First-principles data

[HSE06] monoclinic Ni4Au in #12 (remark: doubtful: the cell isn't fully relaxed): theoretical electronic band gap = 0.00 eV
[HSE06] Ta3MoSnP3 in Amm2: theoretical electronic band gap = 0.00 eV
[r2SCAN] monoclinic Sn2MnTe4 in #12: theoretical electronic band gap = 0.00 eV
[r²SCAN+D3(BJ)] Rb2KCl3 in P-3m1, on the lattice of Rb2KBr3: theoretical electronic band gap = 5.14 eV
[HSE06] trigonal CdMg3SeTe3 in #156: theoretical electronic band gap = 2.19 eV
[HSE06] monoclinic Cs2NaInCl4 in #10: theoretical electronic band gap = 3.71 eV
[PBEsol+D3(BJ)] monoclinic SrCdH2O2F2 in #6: theoretical electronic band gap = 3.08 eV
[HSE06] tetragonal TiSiO4 in #82: theoretical electronic band gap = 5.88 eV